When the gas-phase dissociative ionization e⁻ + MoCp(OH) → MoCp + OH⁺ + 2 e⁻ is calculated with B2GP-PLYP-D3(BJ)//ωB97X-D3(BJ) (remark: not checked against measurements), the thermodynamic threshold (T = 0 K) is 18.45 eV.